Calculated properties

With r2SCAN, we obtain for the (110) NbMo2Pt surface (space group Ama2) (t_film = 8.2 Å) a density of states within about 0.2 eV of the Fermi energy of 0.893 states/eV per atom.
Calculations on TiRhCu (space group I4mm) with vdW-DF3-opt2 yield a density of states within about 0.2 eV of the Fermi energy of 0.496 states/eV per atom and an average Fermi velocity of 2.861 10⁵ m/s.
Calculations on Ca substituting for Mg in MgZn2S2Te (space group Imm2) (1 in 5) with PBEsol yield an energy of substitution of -0.72 eV.
Calculations on the neutral Ga vacancy (site 2 of 8) in Ga8N3P3Sb2 (space group Pm) (pure-element reservoirs, 32-atom supercell) with PBEsol yield a defect formation energy of 2.25 eV.
Calculations on Au5Al (space group P-62m) with HSE06 yield a density of states within about 0.4 eV of the Fermi energy of 0.249 states/eV per atom.
Calculations on ilmenite-type ZnSiO3 (space group R-3) with PBEsol yield a length of lattice vector a of 4.760 Å, a c-axis lattice parameter of 13.77 Å, a mass density of 5.216 g/cm3, a ⟨dNN⟩ of 1.817 Å and a mean interatomic distance between silicon and its 6 nearest neighbouring atoms of 1.797 Å. Experiment gives it a = 4.746, c = 13.757 Å (ilmenite) and a density of 5.253 g/cm³ (ilmenite, X-ray density, powder X-ray diffraction).
Calculations on As substituting for Se (site 1 of 4) in Ti2Sn3S6Se4 (space group P3m1) (1 in 12) with LDA (remark: doubtful: it includes the strain energy of another functional's geometry) yield an energy of substitution of 1.43 eV.
With r2SCAN, we obtain for Hg incorporated on the Al sublattice in D03 Cu3Al (1 of 8 replaced) an energy of substitution of 1.47 eV.
With N12, we obtain for neutral antisite Cr on the Si sublattice in chromium disilicide (space group Fddd) (Si-rich limit, 36-atom supercell) a defect formation energy of 3.47 eV.
Calculations on Au3Ag2Bi3 (space group P6_3/mcm) with r2SCAN yield a length of lattice vector a of 8.503 Å and a c-axis lattice parameter of 5.797 Å.
Calculations on BaMg6Au4 (space group P-6m2) with vdW-DF3-opt1 yield a density of states within about 0.4 eV of the Fermi energy of 0.490 states/eV per atom.
Calculations on the (100) surface of In3N2P (space group Imm2) (3.7 Å film) with PBEsol yield a surface energy per unit area of 0.77 J/m^2.
With r2SCAN, we obtain for ScTaCo2Bi2 (space group Pmn2_1) an average volume per atom of 18.9 Å3/atom.
With LDA+SOC, we obtain for a film with its surfaces parallel to the (0001) planes of CaY3 (~11 Å slab cut parallel to {0001} of the hexagonal parent structure, with La occupying the outermost Ca sites) a density of states within about 0.2 eV of the Fermi energy of 2.061 states/eV per atom.
With HSE06, we obtain for neutral antisite Sn on the In sublattice in Zr2InSn (space group P4/mmm) (pure-element reservoirs, 32-atom supercell) (remark: doubtful: it includes the strain energy of another functional's geometry) a defect formation energy of -0.03 eV.
Calculations on the neutral Sn vacancy (4-fold site) in La2Ir4Sn3Ge (space group P-4m2) (30-atom supercell) with vdW-DF-cx yield a density of states within about 0.4 eV of the Fermi energy of 0.546 states/eV per atom.
With PBEsol, we obtain for GaScInN3 (space group Cc) (remark: doubtful: it relaxed to a cell whose proportions differ from the given one's by over 8%) a conduction-band effective mass of 0.31 m_0.
Calculations on the (11-20) Nb4SnC2P surface (space group P-6m2) (t_film = 6.5 Å) with r2SCAN yield a density of states within about 0.2 eV of the Fermi energy of 0.544 states/eV per atom.
Calculations on ordered Hg0.75Zn0.25S (space group Cm) with Stillinger-Weber (force field) (remark: without LO-TO splitting) yield a highest Γ-point phonon frequency of 422 1/cm.
With HSE06, we obtain for Cu2HgSnS2Se2 (space group Fmm2) a calculated max. energy gap near EF of 0.582 eV and a calculated HOMO-LUMO energy gap ΔEHL of 0.582 eV.
Calculations on the (001) TaNbGe surface (space group Pnma) (t_film = 4.2 Å) with r2SCAN yield a ⟨dNN⟩ of 2.663 Å, a slab thickness d between the centres of the outermost atoms of 2.688 Å and a minimum atomic pair distance r_min of 2.655 Å.
Calculations on W3SiO8 (space group C222) with rev-vdW-DF2 yield a density of states within about 0.4 eV of the Fermi energy of 0.307 states/eV per atom.
With MACE-MPA-0 (machine-learned potential), we obtain for RhPt3In (space group Cmcm) a bulk modulus B of 194 GPa.
Calculations on the (110) surface of Ti2CoZn (space group P4/mmm) (4.2 Å film) with HSE06 yield an electron work function of 4.37 eV.
With rSCAN, we obtain for neutral antisite Si on the Ir sublattice in LaIrSiP (space group P4/nmm) (pure-element reservoirs, 32-atom supercell) (remark: doubtful: it includes the strain energy of another functional's geometry) a defect formation energy of 2.52 eV.
With HISS, we obtain for the (010) BeHgS2 surface (space group Pmn2_1) (t_film = 15.3 Å) an ionization potential of 6.25 eV.
With PBEsol+DMFT, we obtain for IrCoGe4 (space group P4/mmm) a maximum PM-phase persistent d-shell moment of 0.078 μ_B, a max. d-shell μ_inst of 1.334 μ_B and a quasiparticle mass enhancement factor m*/mb of 1.096.
With PET-MAD-S 1.6+D3(BJ) (machine-learned potential), we obtain for InGaSeTe (space group P3m1) an elastic stiffness coefficient c44 of 13.87 GPa and a Poisson's ratio (Voigt–Reuss–Hill average) of 0.257.
With r2SCAN, we obtain for NaLuSe2 (space group R-3m) a ΔEf of -1.94 eV/atom.
Calculations on the (100) surface of In4GaAs4Sb (space group I-4m2) (6.5 Å film) with LDA (remark: doubtful: it includes the strain energy of another functional's geometry) yield a surface energy per unit area of 0.66 J/m^2.
With HSE06, we obtain for the (110) Ta5W4Al surface (space group P4/mmm) (t_film = 6.9 Å) (remark: doubtful: it includes the strain energy of another functional's geometry) a surface energy per unit area of 3.06 J/m^2.
Calculations on Cu3AgN4C4O4 (space group P-1) with TM yield an orientationally averaged effective hole mass (harmonic average) of 1.528 m_0.